compound & symmetry & system & method & remark & result \\
\hline
hexagonal B₄RuW & P6̄m2, no. 187 & - & GGA-PBEsol & without LO-TO splitting & highest zone-center phonon frequency 760 cm-1 \\
tetragonal CaGa₃Ir & I4mm, no. 107 & - & LDA & doubtful: it includes the strain energy of another functional's geometry & formation energy -0.50 eV/atom \\
hexagonal CeInPd₂ & P6₃/mmc, no. 194 & (101̄0) surface, 8.0 Å slab & r²SCAN & doubtful & work function 3.34 eV \\
Mg4RhNi & I422 & neutral Ni-on-Mg antisite, 24-atom cell, from the pure elements & GGA-PBEsol & - & formation energy 1.12 eV \\
orthorhombic Au₃In₅Sb & Imm2, no. 44 & - & r²SCAN & - & density of states within about 0.2 eV of the Fermi level 0.299 states/eV per atom \\
hexagonal Nb₅Si₃ & P6₃/mcm, no. 193 & W substituting for Si (W(Si)), site fraction 1/12 & r2SCAN+SOC & - & density of states within about 0.4 eV of the Fermi level 0.610 states/eV per atom \\
CdGa5Al5O16 & Cm & neutral O vacancy (site 8 of 12), 27-atom cell & TASK & - & calculated widest gap near the Fermi level 3.778 eV; calculated gap between filled and empty levels 3.778 eV \\
CdAs2 & I4122 & Mg substituting for Cd, 1 in 8 & HSE & doubtful: it includes the strain energy of another functional's geometry & substitution energy -0.79 eV \\
rhombohedral GaSe₂Y & R3̄m, no. 166 & (112̄0) surface, 8.1 Å slab & BEEF-vdW & doubtful: it includes the strain energy of another functional's geometry & surface energy 0.60 J/m2 \\
orthorhombic Au₆Cu₅ & Immm, no. 71 & (001) surface, 17.8 Å slab & r2SCAN+SOC & doubtful: it includes the strain energy of another functional's geometry & surface energy 1.25 J/m2 \\
rhombohedral Ba₂O₈SrV₂ & R3̄m, no. 166 & neutral vacancy on the vanadium sublattice (v(V)), 26-atom host supercell & LDA+U & doubtful: the cell's symmetry or starting geometry may have kept it from a lower structure & net spin moment of the cell 1 μB; largest spin moment on one atom 0.307 μB \\
monoclinic BeGe₄Mg₃P₈ & C2, no. 5 & - & GGA-PBEsol & - & mean electron effective mass 0.29 m_e \\
MgAgCu2 & - & (100) film, about 10 Å thick ({110} on the underlying tetragonal axes), with In for the outermost Ag & r²SCAN & - & density of states within about 0.2 eV of the Fermi level 0.297 states/eV per atom \\
tetragonal Ca₂Ga₄InPt₃ & P4̄m2, no. 115 & neutral Ca on the Ga site (Ca(Ga)) (site 2 of 3), 30-atom host supercell & r²SCAN & - & mean outward shift of the defect site's first shell of neighbours 0.192 Å; largest shift of a host atom 0.203 Å \\
RuCoNi2 & P-6m2 & - & GGA-PBEsol & - & net magnetic moment 0.66 μB/atom \\
tetragonal ordered Ba₀.₅Ca₀.₅NiSi & P4mm, no. 99 & Lu substituting for Ba (Lu(Ba)), site fraction 1/4 & HSE & - & density of states within about 0.4 eV of the Fermi level 0.454 states/eV per atom \\